DFT results

α-SrSiO3 [C2/c], +3.6% biaxial strain in the (001) plane, other dimensions held; r²SCAN; avg. NN distance r_NN 1.806 Å; shortest bond length from Si to its first coordination sphere 1.597 Å; maximum distance from Si to its first-shell neighbors 1.685 Å
Al4N3As [Pmm2], in the Ga4N3As lattice; r²SCAN; avg. NN distance r_NN 2.018 Å; first-shell ⟨d⟩ at the Al site 1.990 Å
intermetallic PtCu [P4/mmm], in the PtPd lattice; r²SCAN; avg. NN distance r_NN 2.770 Å; mean Cu-site bond distance (CN = 12) 2.772 Å
BaZn2SiSn [I4mm], in the BaZn2AlSn lattice; r²SCAN; avg. NN distance r_NN 2.847 Å; mean Si-site bond distance (CN = 5) 2.674 Å
magnesium mercury beryllium sulfide (MgHgBeS3) [Imm2], under biaxial strain of -4.5% in the (001) plane, other dimensions fixed; HSE; avg. NN distance r_NN 2.247 Å; shortest bond length from Hg to its first coordination sphere 2.472 Å; maximum distance from Hg to its first-shell neighbors 2.478 Å
sodium bismuth hafnium oxide (NaBiHf2O6) [R3], under uniaxial strain of +3% in the [11-20] direction, other dimensions fixed; r²SCAN; avg. NN distance r_NN 2.119 Å; shortest bond length from Na to its first coordination sphere 2.526 Å; maximum distance from Na to its first-shell neighbors 2.638 Å
intermetallic Ta2W3Mn [R-3m], in the Ta2V3Mn lattice; r²SCAN; avg. NN distance r_NN 2.594 Å; mean W-site bond distance (CN = 6) 2.491 Å
barium copper yttrium selenide (BaCuYSe3) [P2_1/m], in the BaCuBiSe3 lattice; GGA-PBEsol; avg. NN distance r_NN 2.726 Å; mean Y-site bond distance (CN = 6) 2.876 Å
intermetallic MgHfIr2 [Fm-3m], in the MgTiIr2 lattice; r²SCAN; avg. NN distance r_NN 2.666 Å; mean Hf-site bond distance (CN = 8) 2.666 Å
titanium niobium selenide (TiNbSe4) [P2/m], under biaxial strain of +2% in the (001) plane, other dimensions fixed; r2SCAN+D3(BJ); avg. NN distance r_NN 2.577 Å; shortest bond length from Ti to its first coordination sphere 2.568 Å; maximum distance from Ti to its first-shell neighbors 2.581 Å
Ni2SnO4 [Fd-3m], on the lattice of Ni2GeO4; r²SCAN; avg. NN distance r_NN 1.937 Å; mean Sn-site bond distance (CN = 4) 1.920 Å
Ba3In2Zn [P4/mmm], on the lattice of Ba3Mg2Zn; r²SCAN; avg. NN distance r_NN 3.691 Å; mean In-site bond distance (CN = 14) 3.965 Å
Ca3MgO4 [Cmmm], +1.6% uniaxial strain along [001], other dimensions held; r²SCAN; avg. NN distance r_NN 2.303 Å; shortest bond length from Ca to its first coordination sphere 2.334 Å; maximum distance from Ca to its first-shell neighbors 2.415 Å
TeI3 [Cm], in the TeBr3 lattice; HSE06+D3; avg. NN distance r_NN 2.829 Å; first-shell ⟨d⟩ at the I site 2.892 Å
CoPt4Ni [P4/mmm], +2.25% uniaxial strain along [100], other dimensions held; GGA-PBEsol; avg. NN distance r_NN 2.615 Å; shortest bond length from Co to its first coordination sphere 2.621 Å; maximum distance from Co to its first-shell neighbors 2.761 Å
Hf5S3Se5Te2 [P3m1], +4.5% biaxial strain in the (0001) plane, other dimensions held; r2SCAN+D3(BJ); avg. NN distance r_NN 2.692 Å; shortest bond length from Te to its first coordination sphere 2.897 Å; maximum distance from Te to its first-shell neighbors 2.897 Å
Sr2YScNi4Zn2 [C222], on the lattice of Sr2YScPt4Zn2; r²SCAN; avg. NN distance r_NN 2.779 Å; mean Ni-site bond distance (CN = 5) 2.719 Å
ordered MgHf0.5Ti0.5O3 [R3], under uniaxial strain of +1.5% in the [0001] direction, other dimensions fixed; r²SCAN; avg. NN distance r_NN 1.968 Å; shortest bond length from Hf to its first coordination sphere 2.000 Å; maximum distance from Hf to its first-shell neighbors 2.207 Å
In2AlBAs4 [Amm2], on the lattice of In2AlBP4; r²SCAN; avg. NN distance r_NN 2.250 Å
lead metastannate [R-3]; r²SCAN; avg. NN distance r_NN 2.112 Å; a 5.448 Å; mean Pb-site bond distance (CN = 6) 2.959 Å
Cd2Zn3 [P-3m1], on the lattice of Au2Zn3; r²SCAN; avg. NN distance r_NN 2.561 Å; mean Cd-site bond distance (CN = 11) 2.767 Å
RbRaF6 [Pm-3], +2% uniaxial strain along [001], other dimensions held; r²SCAN; avg. NN distance r_NN 2.259 Å; shortest bond length from Ra to its first coordination sphere 2.794 Å; maximum distance from Ra to its first-shell neighbors 2.828 Å
defect chalcopyrite cadmium gallium selenide, in the MnGa2Se4 lattice; GGA-PBEsol; avg. NN distance r_NN 2.435 Å; mean Cd-site bond distance (CN = 4) 2.603 Å
brookite TiO2 [Pbca], +4.5% shear strain between [100] and [001]; HSE; avg. NN distance r_NN 1.872 Å; shortest bond length from Ti to its first coordination sphere 1.838 Å; maximum distance from Ti to its first-shell neighbors 2.086 Å